Simulation summary

| formula | case | method | remark | initial-state gallium 1s core-electron binding energy minus its mean value in the film without defects [eV] | change in the atom's initial-state Ga 1s binding energy on introducing the defect [eV] |
|---|---|---|---|---|---|
| non-crystalline InGaZnO4 | Ga atom (bonded to 5 O; to 6 O without the defect; 2.34 Å from the defect) at an O vacancy (charge +2; the missing O was bonded to 2 In and 2 Ga; nearest metals Ga at 2.2 Å, In at 2.3 Å, Ga at 2.3 Å, In at 2.7 Å and Zn at 3.0 Å) | r2SCAN | not checked against measurements; a learned potential made the glass; includes a lasting rearrangement of the glass; without the cell's charged background, about 0.2 eV higher per unit of positive charge; with the core hole its sign may differ | 0.23 | 0.29 |